Compound; Symmetry; Theory; Remark; Dissociative adsorption barrier of gas-phase N2 (RPBE) [eV]; RPBE energy barrier for N2 dissociation from the molecularly adsorbed state [eV]; N2 dissociation TS energy (RPBE) [eV]
U2NiC2 (110); I4/mmm, tetragonal; RPBE; on (110), nearest to C and Ni; 1.07; 1.52; 1.07